P6₃cm YInO₃(101̄0)/Fm3̄m SrSe(100) by r2SCAN+rVV10 with HSE06 band edges => ΔEv (YInO₃ relative to SrSe) -1.65 eV, ΔEc (YInO₃ relative to SrSe) -1.02 eV
I4̄2d CdGeAs₂(100)/P4̄m2 AlInAs₂(001) [zincblende (100)], fit 4 by r2SCAN+rVV10 with dielectric-dependent hybrid r2SCAN band edges (remark: not checked against measurements) => ΔEv (CdGeAs₂ relative to AlInAs₂) 0.28 eV, ΔEc (CdGeAs₂ relative to AlInAs₂) -0.85 eV
Pm-3m PbTiO3(100) on Cmc21 Bi2GeO5(100) by r2SCAN+rVV10 with HSE06 band edges => ΔEv (PbTiO₃ relative to Bi₂GeO₅) 1.32 eV
I4/mmm SrO₂(001)/F4̄3m BP(110) by r2SCAN+rVV10 with HSE06 band edges => ΔEv (SrO₂ relative to BP) 0.03 eV, ΔEc (SrO₂ relative to BP) 2.78 eV
Cmc2₁ Si₂N₂O(100)/Pnma TaVO₅(100) by r2SCAN+rVV10 with HSE06 band edges => ΔEv (Si₂N₂O relative to TaVO₅) 0.31 eV, ΔEc (Si₂N₂O relative to TaVO₅) 3.47 eV
P6₃/mmc Zr₂N₂S(0001)/P3̄m1 SrZn₂P₂(0001) by r2SCAN+rVV10 with HSE06 band edges => ΔEv (Zr₂N₂S relative to SrZn₂P₂) -1.11 eV, ΔEc (Zr₂N₂S relative to SrZn₂P₂) -1.13 eV
F4̄3m CdSe(110)/P4mm PbTiO₃(100) by r2SCAN+rVV10 with HSE06 band edges => ΔEv (CdSe relative to PbTiO₃) 0.63 eV, ΔEc (CdSe relative to PbTiO₃) -0.84 eV
P2/c GdTaO4(001) on I4/mmm Ba2ZrO4(110) by r2SCAN+rVV10 with HSE06 band edges (remark: 4f levels left out) => ΔEv (GdTaO₄ relative to Ba₂ZrO₄) -0.73 eV, ΔEc (GdTaO₄ relative to Ba₂ZrO₄) 0.26 eV